First-principles data

DFT-r2SCAN run on amorphous InGaZnO4 quenched at 270 K/ps, O atom (bonded to 2 Ga and 2 Zn; 3.86 Å from the defect) at interstitial H (charge -1; as H on metal; nearest metals Zn at 1.6 Å, Zn at 1.8 Å, In at 2.7 Å, Zn at 3.2 Å and Zn at 3.6 Å) (remark: not checked against measurements; a learned potential made the glass; the structure isn't a minimum in HSE06; usually not the lowest form at this charge; without the cell's charged background, about 0.2 eV higher per unit of positive charge; with the core hole its sign may differ) finished: O 1s binding energy shift in the initial-state approximation, relative to the O mean in the pristine film = -0.02 eV, initial-state O 1s core-level binding energy shift relative to the same atom in the defect-free structure = -0.06 eV
r²SCAN+rVV10 run on SiCl4 on amorphous SiO2 (4.1 F per nm²), intact molecule, surface coverage 0.69 nm^-2 (remark: one small patch, and a learned potential made the glass; the surface is metastable, as it has a lower form) finished: deformation energy of the surface = 0.01 eV, molecular deformation energy on adsorption = 0.00 eV, adsorbate-surface interaction energy relative to the deformed fragments = -0.51 eV, ΔEc,nl on adsorption (nonlocal dispersion term) = -0.37 eV, change in zero-point energy upon adsorption = 0.02 eV, highest harmonic wavenumber of the adsorbate = 620 cm⁻¹
transition-state theory on RPBE with PBEsol's prefactor run on isolated Ru adatom on Ru(0001) with in-surface In at a concentration of 1/4 ML (remark: not checked against measurements; the added element's arrangement is assumed) finished: Γ_hop per path in the easiest direction at 25 °C = 5.1e-10 s⁻¹, Γ_hop per path in the easiest direction at 100 °C = 1.2e-05 s⁻¹, Γ_hop per path in the easiest direction at 250 °C = 1.2 s⁻¹, Γ_hop per path in the easiest direction at 400 °C = 730 s⁻¹